Calculated properties

Tersoff (force field) run on SiGe (Pmma), +3% biaxial strain in the (010) plane finished: total energy per atom referenced to zero strain = 21.35 meV per atom, mean in-plane stress (negative in compression) = 5.113 GPa